Calculated properties

According to r2SCAN, AlMg (Cmcm) has a worst-axis ρ0λ of 9.99 ×10⁻¹⁶ Ω m². At the r2SCAN level, AlNb2Ti6 (C2/m) shows a Ti 3d orbital occupancy per atom of 2.9, an occupied Ti 3d band centre relative to EF of -1.28 eV, a Nb 4d orbital occupancy per atom of 4.6, an occupied Nb 4d band centre relative to EF of -1.71 eV, an Al 3p orbital occupancy per atom of 2.5 and an occupied Al 3p band centre relative to EF of -2.54 eV. At the r2SCAN level, Mn2Pd8Te (C2/m) shows a d ln μ/d ln V of the magnetic moment μ of 0.30 and a modulus of hydrostatic compression of 148 GPa. According to r2SCAN, Sc12Cu6Ga (Im-3) has an abs(CQ) for Cu of 40.8 MHz, a highest nuclear quadrupole resonance frequency of copper of 23.4 MHz and an electric field gradient (EFG) Vzz at gallium nuclei of 0.00 ×10²¹ V/m². At the r2SCAN level, the Mössbauer hyperfine parameters of 193Ir in HfIrTiZr (Imm2) shows an Ir isomer shift relative to Ir metal of 1.67 mm/s. According to r2SCAN, Al4AuIrSr2 (Amm2) has a reflectivity (450 nm) of 40 %, a reflectivity (550 nm) of 46 %, a reflectivity (633 nm) of 57 % and a reflectivity (650 nm) of 58 %. According to r2SCAN, AgMgF6 (P-31c) has a formation energy of -1.99 eV/atom. At the r2SCAN level, AgH6KPt (P312) shows an electron effective mass mn* (density of states) of 1.3 m₀, an effective density of states at the conduction band edge at 300 K of 3.7e+19 cm⁻³, a gap to the next-higher conduction band of 1.88 eV, an effective mass of holes of 0.71 m₀, a hole DOS mass mdh of 1.4 m₀ and a valence-band effective DOS at 300 K of 4e+19 cm⁻³. According to r²SCAN+U, Cs3F8W (I-42m) has a saturation magnetic polarisation Js of 0.050 T. At the r²SCAN+rVV10 shifted to the HSE06 gap level, C14H14MnN10 (P-1) shows a refractive index in the long-wavelength limit of 1.91, a high-frequency dielectric constant ε∞ of 3.64, a n at 589 nm of 2.01, a long-wavelength birefringence of 0.492, a birefringence at 589 nm of 0.607 and a direct absorption onset at α = 1 μm⁻¹ of 2.34 eV. At the HSE06 level, Rb4CuGe2O7 (P-1) shows a calculated minimum direct band gap of 3.94 eV. According to r2SCAN, As4HfNi2Pd2TiZr (Pm) has an electric field gradient (EFG) Vzz at hafnium nuclei of -6.73 ×10²¹ V/m², an asymmetry parameter of the electric field gradient at Hf of 0.45, an abs(CQ) for Hf of 549 MHz, a highest nuclear quadrupole resonance frequency of hafnium of 115 MHz, an electric field gradient (EFG) Vzz at zirconium nuclei of -4.19 ×10²¹ V/m² and an asymmetry parameter of the electric field gradient at Zr of 0.23. At the r2SCAN level, TiCrGe (P-62m) shows an interband part of Im ε(ω) at a photon energy of 0.5 eV of 29, an interband part of Im ε(ω) at a photon energy of 0.75 eV of 26, an interband part of Im ε(ω) at a photon energy of 1 eV of 21, an interband part of Im ε(ω) at a photon energy of 1.25 eV of 23, an interband part of Im ε(ω) at a photon energy of 1.5 eV of 20 and an interband part of Im ε(ω) at a photon energy of 2 eV of 27. According to r2SCAN, AgPdGaF6 (P42nm) has a dNN(Ga–F) of 1.89 Å, a dNN(Pd–F) of 2.19 Å and a dNN(Ag–F) of 2.33 Å. According to r2SCAN, Rh4SbSi3 (Pm) has a mean net atomic charge of Rh from Bader analysis of -0.73 e, a mean net atomic charge of Si from Bader analysis of 0.78 e and a mean net atomic charge of Sb from Bader analysis of 0.56 e. At the r2SCAN level, AgBa2Ge4Zn3 (P-4m2) shows a wavelength of the dip in R(λ) of 680 nm and a minimum reflectance of the dip of 43 %. According to r²SCAN+U, Cl6CsNpPb (Imma) has an electric field gradient (EFG) Vzz at cesium nuclei of -3.90 ×10²¹ V/m², an asymmetry parameter of the electric field gradient at Cs of 0.22, an abs(CQ) for Cs of 0.324 MHz, a highest nuclear quadrupole resonance frequency of cesium of 0.069 MHz, an electric field gradient (EFG) Vzz at lead nuclei of -13.7 ×10²¹ V/m² and an asymmetry parameter of the electric field gradient at Pb of 0.59. At the r2SCAN level, Ge5V6 (Ibam) shows a d ln μ/d ln V of the magnetic moment μ of 5.05 and a modulus of hydrostatic compression of 122 GPa. At the r2SCAN level, Ge2RhU (Immm) shows a Fermi-level DOS including spin-orbit effects of 0.70 per eV per atom. According to r²SCAN+rVV10, AlP2Rb3 (Ibam) has an electric field gradient (EFG) Vzz at aluminum nuclei of -0.41 ×10²¹ V/m², an asymmetry parameter of the electric field gradient at Al of 0.56, an abs(CQ) for Al of 1.46 MHz, a highest nuclear quadrupole resonance frequency of aluminum of 0.416 MHz, an electric field gradient (EFG) Vzz at phosphorus nuclei of -3.76 ×10²¹ V/m² and an asymmetry parameter of the electric field gradient at P of 0.09. At the r2SCAN level, Ga2TaV2 (P4/mbm) shows a formation energy of -0.25 eV/atom. According to r2SCAN, Cu8In3Sn (R3m) has a Cu 3d orbital occupancy per atom of 9.8, an occupied Cu 3d band centre relative to EF of -3.20 eV, an In 5s orbital occupancy per atom of 1.2, an occupied In 5s band centre relative to EF of -6.04 eV, an In 5p orbital occupancy per atom of 2.4 and an occupied In 5p band centre relative to EF of -4.26 eV. According to r2SCAN, Ga5Rh6Ta (Cmmm) has a DOS at EF of 0.31 per eV per atom. According to r2SCAN, Cs2InNa3O4 (P2_1/c) has an energy above the convex hull of 0.0 meV per atom, a crystal binding energy relative to isolated atoms of 3.37 eV/atom and a ρ_calc of 4.55 g/cc. According to r²SCAN+rVV10, C16H20INO2 (P-1) has a volume of 9.6 Å3/atom. According to r²SCAN shifted to the HSE06 gap+SOC, I6Li2Se (R-3) has a refractive index in the long-wavelength limit of 2.90, a high-frequency dielectric constant ε∞ of 8.41, a n at 589 nm of 4.19, a long-wavelength birefringence of 0.028, a birefringence at 589 nm of 0.157 and a direct absorption onset at α = 1 μm⁻¹ of 2.09 eV. At the r2SCAN level, BCa2Rh2 (C2/c) shows a mean interband ε″ (800–2500 nm) of 24. At the r2SCAN level, Ba3Nb2O9Y (P-3m1) shows an electric field gradient (EFG) Vzz at yttrium nuclei of -2.08 ×10²¹ V/m², an asymmetry parameter of the electric field gradient at Y of 0.00, an electric field gradient (EFG) Vzz at niobium nuclei of 0.38 ×10²¹ V/m², an asymmetry parameter of the electric field gradient at Nb of 0.00, an abs(CQ) for Nb of 2.96 MHz and a highest nuclear quadrupole resonance frequency of niobium of 0.493 MHz. According to r²SCAN+rVV10 shifted to the HSE06 gap, Tl3BSe3 (P21/m) has a refractive index in the long-wavelength limit of 3.01, a high-frequency dielectric constant ε∞ of 9.05, a n at 589 nm of 3.70, a long-wavelength birefringence of 0.344, a birefringence at 589 nm of 0.657 and a direct absorption onset at α = 1 μm⁻¹ of 1.86 eV. According to r2SCAN, GaIn2Na3O6 (C2/m) has a Ga 4p orbital occupancy per atom of 0.8, a normalized first moment of the occupied Ga 4p projected density of states about the VBM of -2.79 eV, an O 2p orbital occupancy per atom of 5.1 and a normalized first moment of the occupied O 2p projected density of states about the VBM of -1.58 eV. According to r2SCAN, AsS2Y3 (P-3m1) has a formation energy of -2.13 eV/atom. According to r2SCAN, CoNbW (Fddd) has a shortest Co–Co bond length of 2.43 Å, a dNN(Nb–Co) of 2.55 Å and a dNN(W–Co) of 2.55 Å.